Computed values

According to SevenNet-0 (machine-learned potential), rhombohedral RuIr₃O₈ [R3̄] (remark: without LO-TO splitting) has a highest phonon wavenumber at q = 0 (without LO–TO splitting) of 594 cm-1.
At the PBEsol level, orthorhombic ordered Sc₀.₇₅Al₀.₂₅N [Pmmm] (ε_biax = +0.75% in the (100) plane) (remark: without LO-TO splitting) shows a highest phonon wavenumber at q = 0 (without LO–TO splitting) of 675 cm-1.
According to PBEsol, Au2Pb [Fd-3m] (remark: without LO-TO splitting) has a highest phonon wavenumber at q = 0 (without LO–TO splitting) of 187 cm-1.
According to PBE, orthorhombic Ta₂O₅ [Cmmm] (-3% [100] uniaxial strain) (remark: without LO-TO splitting) has a highest phonon wavenumber at q = 0 (without LO–TO splitting) of 843 cm-1.
According to PBEsol, zinc-blende HfC [F-43m] (+2.4% uniaxial strain along [111], other dimensions held) (remark: without LO-TO splitting) has a highest phonon wavenumber at q = 0 (without LO–TO splitting) of 546 cm-1.
According to PET-OMAD-S (machine-learned potential), cubic ordered Sn₀.₃₇₅Si₀.₆₂₅ [P4̄3m] (cell parameters taken from Si₅Ge₃) (remark: without LO-TO splitting) has a highest phonon wavenumber at q = 0 (without LO–TO splitting) of 543 cm-1.
According to PET-OMat-S (machine-learned potential), rhombohedral AgAuBr₂ [R3̄m] (remark: without LO-TO splitting) has a highest phonon wavenumber at q = 0 (without LO–TO splitting) of 122 cm-1.
At the PBEsol level, HgPb2TeO6 [Fm-3m] (remark: without LO-TO splitting) shows a highest phonon wavenumber at q = 0 (without LO–TO splitting) of 722 cm-1.
At the rVV10 level, graphite (C) [P63/mmc] (remark: without LO-TO splitting) shows a highest phonon wavenumber at q = 0 (without LO–TO splitting) of 1553 cm-1. Experimentally, C (P63/mmc) has a highest zone-centre phonon of 1588 cm⁻¹ (graphite, E2u intralayer mode, IR active, infrared reflectance).
According to PBEsol, ScGaN2 [P3m1] (remark: without LO-TO splitting) has a highest phonon wavenumber at q = 0 (without LO–TO splitting) of 617 cm-1.
According to PET-OMat-S (machine-learned potential), tetragonal ScRe₅Sn₂C₂ [I4/mmm] (remark: without LO-TO splitting) has a highest phonon wavenumber at q = 0 (without LO–TO splitting) of 762 cm-1.
At the PBEsol level, NaCl-type LuBi (-0.8% [111] uniaxial strain) (remark: without LO-TO splitting) shows a highest phonon wavenumber at q = 0 (without LO–TO splitting) of 121 cm-1.
At the MACE-MPA-0 (machine-learned potential) level, orthorhombic Ni₃Ag₂CuSn₂ [Pmm2] (remark: doubtful: it relaxed to a cell whose proportions differ from the given one's by over 8%; without LO-TO splitting) shows a highest phonon wavenumber at q = 0 (without LO–TO splitting) of 198 cm-1.
According to PBEsol, trigonal ordered Sn₀.₅Si₀.₅C [P3m1] (remark: without LO-TO splitting) has a highest phonon wavenumber at q = 0 (without LO–TO splitting) of 795 cm-1.
At the r2SCAN level, RuNi [P4/mmm] (remark: without LO-TO splitting) shows a highest phonon wavenumber at q = 0 (without LO–TO splitting) of 237 cm-1.
According to PBE, CsCl-type LaMg (ε_biax = +1% in the (110) plane, all other strains zero) (remark: without LO-TO splitting) has a highest phonon wavenumber at q = 0 (without LO–TO splitting) of 192 cm-1.